First-principles data

monoclinic ZrO2 (P21/c), Ge-for-Zr substitution, neutral defect, directionally averaged by PBEsol (partly with r²SCAN force constants) + T-matrix and Boltzmann transport (remark: the same calculation in r2SCAN missed its lab check; the host's anharmonic force constants fit less well than usual) → threshold defect concentration (lowering the lattice thermal conductivity at 300 K by 10%) 1.1e+20 cm⁻³
diamond(100)-(2×1) with one H per dimer atom, HF coverage 1.0 nm⁻², removal of one surface atom as CH2(g), 1.01 nm² surface cell by HSE06//r²SCAN+rVV10 (remark: not checked against measurements; a rebuilt layer, which a real surface needn't reach; an upper bound) → removal energy (at the easiest site found, with any ligands taken from the surface) 6.16 eV
interstitial Si near the interface of HfO2/SiO2 on Si(001), 2.5 Å into the amorphous HfO2 from interface 2, the first interface of SiO2 with HfO2, bonded to 1 Hf + 3 O at charge +2, bonded to 1 Hf + 3 O at charge 0, Fermi level at the VBM of Si, against Si by HSE06 (remark: one site in one model; includes a wider rearrangement of the stack; not converged with the cell's size; not checked against measurements) → formation energy (charge +2) -0.45 eV
gaseous SiMe3F, name: fluorotrimethylsilane by G0W0@ωB97X-D3(BJ)//ωB97X-D3(BJ) → binding energy of occupied level 1 (counted from the highest, with levels of like energy grouped) 11.2 eV, binding energy of occupied level 2 (counted from the highest, with levels of like energy grouped) 13.9 eV, binding energy of occupied level 3 (counted from the highest, with levels of like energy grouped) 14.0 eV, binding energy of occupied level 4 (counted from the highest, with levels of like energy grouped) 14.6 eV, binding energy of occupied level 5 (counted from the highest, with levels of like energy grouped) 15.1 eV, binding energy of occupied level 6 (counted from the highest, with levels of like energy grouped) 15.5 eV
aqueous Si–H bond cleavage in Si(OH)3-H by H2O with the assistance of NH3, associative attack at 1 molar etchant, with 3 more water molecules included explicitly by ωB97M-V/C-PCM//B3LYP-D4 (remark: this method missed its lab check; the change with temperature is unreliable) → log10 of the Eyring rate per bond in s⁻¹ (80 °C, 1 mol/L of etchant) -0.8
scission of surface-bound CH2CCHC into surface-bound CH2C and CHC on Ir(111) predosed with C to 3.9 atoms/nm², surface cell area 1.03 nm² by r²SCAN+rVV10//rev-vdW-DF2 (remark: not checked against measurements; the layer rearranges into a higher form than its reference, and a lower one may exist; the search may have missed a lower arrangement of the layer) → reaction energy (each species adsorbed separately) 0.54 eV
low-cristobalite SiO2(101) (single-silanol coverage: 4.9 nm⁻²), band of the Zr-O stretch of O bonded to Hf and Zr (mixed with the Zr-N stretch of N bonded to two C and Zr; Hf-O stretch of OH bonded to Hf and Zr; one mode per cell) at the reacting site after the step Hf-O-H* + Zr(NMe2)4 → Hf-O-Zr(NMe2)3* + HNMe2 (earlier: HfCl4 binds at O-H and loses Cl as HCl, then H2O replaces the grafted group's Cl with OH, releasing HCl (three times)), cell area 1.6 nm² by r²SCAN+rVV10 (remark: the product may have lower forms; less sure, as it couples to atoms that were held) → share of the named motion in the band 28 %
amorphous ternary oxide containing indium and gallium in a mole ratio of 3 to 1, O atom (bonded to 3 In and 1 Ga; 3.21 Å from the defect) at interstitial H (charge -1; as H on metal; nearest metals In at 1.8 Å, In at 1.9 Å, In at 3.0 Å, In at 3.1 Å and In at 3.1 Å) by r2SCAN (remark: not checked against measurements; a learned potential made the glass; usually not the lowest form at this charge; without the cell's charged background, about 0.2 eV higher per unit of positive charge; with the core hole its sign may differ) → initial-state O 1s binding-energy shift (relative to its element's mean in the defect-free film) 0.53 eV, initial-state O 1s binding-energy shift (relative to the same atom without the defect) -0.02 eV
P-site vacancy close to the HfO2/InP(001) interface (In-terminated substrate), 2.0 Å into the InP from interface 2, the lower cation-terminated (001) face of InP against HfO2, at a site bonded to 4 In by HSE06 (remark: one site in one model; includes a wider rearrangement of the stack; this method missed its lab check; includes rebonding) → vertical level above valence band of InP (charge +1 to 0) 1.74 eV, relaxation energy after the vertical transition (charge +1 to 0) 0.58 eV, vertical level above valence band of InP (charge 0 to +1) 0.55 eV, relaxation energy after the vertical transition (charge 0 to +1) 0.60 eV, mass-weighted displacement ΔQ between the charge states (+1/0) 12.7 amu^½ Å
4H-SiC, complex formed by a Sc-for-Si substitution and a F-for-C substitution, 4H polytype, charge -1, spin 1/2, on the hexagonal site of Si and the quasi-cubic site of C, about Cs symmetry, nucleus: Sc with 1 F at 2.02 Å and 3 C at 2.13 to 2.17 Å, part of the defect and with the most spin by PBEsol on HSE06 geometries (remark: transition-metal guests' couplings missed their lab check) → isotropic ⁴⁵Sc hyperfine coupling a 8.83 MHz, axial ⁴⁵Sc hyperfine coupling b (A∥ = a + 2b) 23.0 MHz
adsorbate-free Cu(111), C atom (bonded to 2 H, N and C) of intact adsorbed HNEtMe, adsorbate coverage of 1.14 per nm² by r²SCAN ΔSCF on r²SCAN+rVV10 geometries (remark: its lab check passed, but had no case like this; the hole is probably overscreened in this small cell) → core-level C 1s binding energy (from the Fermi level, calibrated to one measured line) 285.95 eV
C-type Y2O3, complex formed by a Si-for-Y substitution and a Ca-for-Y substitution, charge 0, C1 symmetry, local vibrational mode: the 3rd highest of 4, mainly a stretch of O-Si by r2SCAN → share of the mode's kinetic energy (on an O 1.69 Å from the defect's Si, the higher in share of 2 such) 0.43, share of the mode's kinetic energy (on the defect's Si) 0.38, share of the mode's kinetic energy (on an O 1.69 Å from the defect's Si, the lower in share of 2 such) 0.08, share of the mode's kinetic energy (on an O 1.67 Å from the defect's Si) 0.02, angle of the motion from a ⟨110⟩ direction (for the defect's Si) 22 degrees
gaseous SiH3(NHMe), name: (methylamino)silane by binary-encounter-Bethe (BEB) theory on Hartree-Fock orbitals with an ωB97M-V threshold (remark: this method missed its lab check) → peak total electron-impact ionization cross section 9.40 Å²
reaction AlBrCl* → AlBr* + Cl* on Al-terminated D023-ZrAl3(110) by RPBE//rev-vdW-DF2 (remark: this method puts whole depositions too far uphill) → reaction energy (each species adsorbed separately) 0.03 eV
hydrogen interstitial (H_i) in amorphous Sn-Zn oxide with Sn:Zn = 1:1, mean across O sites with 3 Sn in the first coordination shell by r2SCAN (remark: a learned potential made the glass; not checked against measurements) → energy relative to the average O site (charge +1) 0.22 eV
aqueous oxidation of the Si-B bond of SiH2(OH)-BH3⁻ (a cluster model of boron-doped silicon) by H2O2 with NH3, 3 explicit H2O added, c(etchant) = 1 mol/L, etchant parts already associated, alternative path other than the lowest, multistep oxidation by LC-ωPBE-D3(BJ)/SMD//B3LYP-D4 (remark: this method missed its lab check) → Gibbs energy barrier at 25 °C (largest rise from the reactants or any minimum reached first) 132.5 kJ/mol
NiSi (Pnma), randomly placed Ti atoms on Ni sites, 6.2 per 100 lattice sites, or 12% of the Ni sites by PBEsol (remark: a cell changed shape, which a film might not allow) → root-mean-square displacement of the atoms from their lattice sites 0.18 Å, largest principal strain against the perfect crystal at equal volume (in any cell, uncertain by up to 2 points) 4.4 %
O vacancy with 2 N in place of 2 O beside it near the interface of amorphous HfO2 on monolayer WS2, depth in a-HfO2 = 1.1 Å, relative to interface 1 by HSE06+D3(BJ) (remark: one site in one model; involves a charge at which two N have bonded as N2 or its anion) → net spin moment (charge state +2) 0.00 μB
cristobalite-like GeSe2 (I-42d), interstitial Mo by r²SCAN+rVV10 with HSE06 band edges (remark: a lower state may be missing; less sure for a partly filled d or f shell) → transition level above valence band (-2/-3) 1.95 eV, transition level below conduction band (-2/-3) 0.43 eV
AlN with dual cation substitution by Sr (12.5%) and Sn (12.5%) in the layered-hexagonal (h-BN-type) phase, layers held planar, zero stress, one Al36Sr6Sn6N48 special quasirandom structure (SQS) by r²SCAN+rVV10 (remark: not checked against measurements) → lattice constant a 3.503 Å, lattice constant c 4.314 Å
W(110)-(2×1)-O (θ = 1/2, 3-fold hollow sites), surface W atom (bonded to H, O and 10 W; 1.2 Å below the adsorbate-free surface's top heavy atom) beside reacted EtSH (split into C2H5S (on W) and H (on W)), adsorbate coverage of 0.88 per nm² by PBEsol ΔSCF on r²SCAN+rVV10 geometries (remark: its lab check passed, but had no case like this; other products may be lower) → core-level W 4f7/2 binding energy (from the Fermi level, calibrated to one measured line) 31.52 eV, core-level W 4f7/2 binding-energy shift (relative to the substrate's own line) 0.13 eV
zinc-blende BP (F-43m), Br on P's site, with the pure elements as reservoirs by rev-vdW-DF2 with HSE06 band edges (remark: not checked against measurements) → formation energy with Fermi level in mid gap 5.24 eV, most stable charge with Fermi level in mid gap 1 e
reaction Ni(EtCp)2* → Ni(EtCp)* + (EtCp)* on Al/Ni-terminated NiAl(110) precovered with 1.8 CH3CH(CH2)CH3 per nm², surface cell area 1.64 nm² by harmonic transition-state theory on r²SCAN+rVV10//rev-vdW-DF2 (remark: the same calculation in rev-vdW-DF2 missed its lab check on clean surfaces' barriers; DFT didn't follow the whole path; may be too fast, as any rise to the separated fragments isn't counted) → log10 of the forward rate constant in s⁻¹ (200 °C) 5.0, log10 of the forward rate constant in s⁻¹ (300 °C) 6.5, log10 of the forward rate constant in s⁻¹ (400 °C) 7.4, log10 of the reaction probability per collision from the gas (300 °C, if the layer doesn't block it) -7.2
a-InGaZnO4 (cooling rate 3 K/ps), Zn atom (bonded to 4 O; 3.90 Å from the defect) at an O vacancy (charge 0; the missing O was bonded to 2 In and 2 Zn; nearest metals In at 1.9 Å, In at 1.9 Å, Zn at 2.2 Å, Zn at 2.3 Å and Ga at 3.4 Å) by r2SCAN (remark: such values missed their lab check; a learned potential made the glass; the sign means little, as η is near 1) → quadrupole coupling C_Q of ⁶⁷Zn 14.8 MHz, field-gradient asymmetry η 0.92
RhAl (Pm-3m), vacancy-assisted Mo migration, Rh-substitutional, in a pair with V_Rh, rich limits at Δμ_i = 0 or zero vacancy formation energy, whichever is reached first, without other compounds by optB86b-vdW on r²SCAN geometries (remark: the same calculation in r2SCAN missed its lab check; diffusion in real samples may be far faster) → activation energy of diffusion with equilibrium vacancies (Rh-rich) 5.13 eV, activation energy of diffusion with equilibrium vacancies (Al-rich) 3.40 eV
bare RuO2(110), ordered monolayer of the amine C12H27N (R-NH2 → RNH2*, R = dodecyl), 5.1 molecules per nm², 2 per cell by rev-vdW-DF2 (remark: not checked against measurements; r2SCAN+rVV10's magnetism here may be an artefact) → work function of the uncoated surface 5.69 eV
h-BN (P63/mmc), complex formed by a B antisite on the N site and a B antisite on the N site, at the measured lattice, charge +1, spin 1/2, about Cs symmetry, nucleus: B with 2 N at 1.41 to 1.42 Å and 1 B at 1.62 Å, 1.62 Å from the atom with the most spin, mean of 2 alike by HSE06 (remark: in a test radical the isotropic part was over 25% off the all-electron value) → principal ¹¹B hyperfine value (smallest in size) -9.99 MHz, principal ¹¹B hyperfine value (middle in size) -11.6 MHz, principal ¹¹B hyperfine value (largest in size) -13.6 MHz, core-polarization part of the isotropic ¹¹B hyperfine coupling 1.22 MHz
Si (Fd-3m), Ru substituting for Si at an undissociated 60° dislocation, Burgers vector 1/2⟨110⟩, line along ⟨110⟩, glide plane (111), core structure: glide set, with a 5/7 ring and its core atoms paired along the line, one defect per 15.4 Å of line by HSE06 on r²SCAN geometries (remark: not checked against measurements) → most stable charge state (at the core, Fermi level at mid-gap) 0.00 e, most stable charge state (in the bulk, Fermi level at mid-gap) 0.00 e
amorphous In-Zn oxide (In:Zn = 5:1), O atom (bonded to 3 In and 1 Zn at 1.98 to 2.23 Å), defect-free, quenched sample 4 by LAK on r²SCAN geometries (remark: such values missed their lab check; a learned potential made the glass) → quadrupole coupling C_Q of ¹⁷O -1.99 MHz
tetragonal (P42/nmc) ZrO2 with Al on 6.25% of the cation sites and compensating vacancies on 1.56% of the O sites, with the dopants filling adjacent cation planes in turn, normal to the polar phase's c axis, stress-free, Zr30Al2O63 cell by r²SCAN+rVV10 (remark: this method missed its lab check) → energy relative to the polar Pca21 phase 3.7 meV per formula unit
zircon-type ZrSiO4, complex formed by a H interstitial and a Zr vacancy defect, charge -1, atom: O with 1 O at 1.49 Å, 1 Si at 1.71 Å and 1 Zr at 2.39 Å, 2.3 Å from the defect by r2SCAN → Bader charge of O (ground state) -0.85 e, change in the Bader charge of O (from the perfect crystal) 0.63 e
adsorbate-free Mo(110), surface Mo atom (bonded to 10 Mo, and to C and Al of the adsorbate; 0.2 Å above the adsorbate-free surface's top heavy atom) beside the adsorbed product of the step AlHMe2 → AlMe2* + H*, adsorbate coverage of 0.89 per nm² by RPBE ΔSCF on r²SCAN+rVV10 geometries (remark: its lab check passed, but had no case like this; the product may have lower forms) → core-level Mo 3d5/2 binding energy (from the Fermi level, calibrated to one measured line) 227.88 eV, core-level Mo 3d5/2 binding-energy shift (relative to the substrate's own line) -0.01 eV